crystal & symmetry & system & theory & remark & result & experiment \\
\hline
cubic LiGeB$_3$ & Pa-3, No. 205 & - & DFT (r2SCAN) & - & mass density 3.24 g/cm^3; energy relative to the most stable decomposition products 103 meV per atom; cohesive energy E$_c$ 4.92 eV/atom & - \\
orthorhombic CdP$_2$ & Cmc2$_1$, No. 36 & - & r²SCAN+rVV10 & - & mass density 4.40 g/cm^3; energy relative to the most stable decomposition products 106 meV per atom; cohesive energy E$_c$ 2.89 eV/atom & CdP2 (tetragonal): density 4.19 g/cm³ \\
cubic CaLaAlSiO$_6$ & F-43m, No. 216 & - & DFT (r2SCAN) & - & bulk elastic modulus 222 GPa & - \\
tetragonal Si$_7$Se$_2$ & I-4m2, No. 119 & - & r²SCAN+rVV10 & - & net spin moment 0.00 Bohr magnetons per atom & - \\
tetragonal Ta$_4$WAs$_5$(112) surface & I4$_1$, No. 80 & - & r²SCAN+rVV10 & - & specific surface energy 2.14 J/m² & - \\
trigonal MnBe$_2$As$_2$ & P-3m1, No. 164 & - & DFT (r2SCAN) & - & shear modulus 47.8 GPa; tensile modulus 121 GPa & - \\
rhombohedral Ga$_2$Al$_3$ & R-3m, No. 166 & spin-orbit: if heavy & isotropic Eliashberg theory in r²SCAN & - & isotropic Eliashberg T$_c$ 2.7 K & - \\
orthorhombic ZnIn$_2$SnP$_4$ & Pmn2$_1$, No. 31 & temperature: 300 & r²SCAN+rVV10 & - & phonon thermal conductivity along the c axis at 300 K from r2SCAN Boltzmann transport calculations 34.64 W m-1 K-1 & - \\
InZn$_2$PSe$_2$ & #156 & - & r²SCAN+rVV10 & - & shear modulus 30 GPa; tensile modulus 79 GPa & - \\
tetragonal Hf$_2$Zr$_2$CuAu & P4/mmm, No. 123 & - & DFT (r2SCAN) & - & cell volume per atom 19.8 Å3/atom & - \\
thortveitite-type In2Ge2O7 & C2/m & - & hybrid DFT (HSE06) & - & theoretical bandgap 3.89 eV & band gap 4.43 eV \\
orthorhombic LuCuO$_2$(010) surface & Pnma, No. 62 & - & DFT (r2SCAN) & - & VBM depth below vacuum 4.94 eV & - \\
ScGa3N4 & Cm & - & DFT (r2SCAN) & - & clamped-ion dielectric permittivity ε(∞) 5.78; frequency of the lowest Γ-point optical mode 140 cm⁻¹; highest zone-centre vibrational frequency including the LO shift 737 cm⁻¹; average polar-mode frequency ⟨ω⟩ 515 cm⁻¹ & - \\
cubic Y$_3$ZrO(111) surface & Pm-3m, No. 221 & - & DFT (r2SCAN) & - & specific surface energy 1.23 J/m² & - \\
triclinic Sr$_2$LaAgHf$_2$Zr$_2$O$_{12}$ & P1, No. 1 & - & DFT (r2SCAN) & - & shear modulus 86 GPa; tensile modulus 219 GPa & - \\
N-phase NaNbO$_3$ & - & - & r²SCAN, under hydrostatic pressure & - & bulk modulus K under hydrostatic loading 119 GPa & - \\
monoclinic Bi$_4$Sc$_2$In$_6$Ga$_4$O$_{21}$ & Cm, No. 8 & - & DFT (r2SCAN) & - & formation enthalpy -1.92 eV/atom & - \\
cubic V$_6$GaAs & F4$_1$32, No. 210 & - & linear response in r²SCAN & - & λ 1.22 & - \\
hexagonal Ca$_3$Mg$_6$Ge$_2$Si$_3$(11-20) surface & P6$_3$/m, No. 176 & - & DFT (r2SCAN) & perhaps lowered by a distortion & specific surface energy 0.88 J/m² & - \\
cubic Au$_3$VTe$_4$ & P-43m, No. 215 & - & r²SCAN+rVV10 & - & theoretical bandgap 0.63 eV & - \\
triclinic Gd$_3$Y$_5$O$_{12}$ & P1, No. 1 & - & Meep, on r²SCAN with the gap of HSE06 & - & WGP extinction ratio at 193 nm 9.1 dB; WGP transmittance at 193 nm 49 % & - \\
tetragonal Hf$_3$Ir$_4$Al & P4/mmm, No. 123 & - & DFT (PBEsol) & - & shear modulus 94 GPa; tensile modulus 248 GPa & - \\
SrHf(BO3)2 & R-3 & - & DFT (r2SCAN) & - & formation enthalpy -3.20 eV/atom & - \\
triclinic Ag(C$_3$H$_4$N$_2$)$_2$(BF$_4$) & P-1, No. 2 & (011) face & r²SCAN+D4 & - & specific surface energy 0.10 J/m² & - \\